{"formula": "fluorinated wurtzite ZnO(10-10) slab, 11.9 F per nm²", "case": "surface Zn atom (bonded to O and 2 F, and to F of the adsorbate; 1.2 Å below the adsorbate-free surface's top heavy atom) beside intact adsorbed MoF6, surface coverage 0.75 nm⁻²", "xc": "r2SCAN+rVV10", "remark": "the surface is metastable, as it has a lower form; partly dissociated, with a bond stretched by over 18%; at best metastable, as a reacted form is lower; a bond of the surface opens", "bonded Zn–O distance [Å]": 1.89, "d_min(Zn–F) [Å]": 1.89, "distance from Zn to its farthest bonded F neighbor [Å]": 2.01, "distance from surface Zn to the bonded F atom of the adsorbate [Å]": 2.15}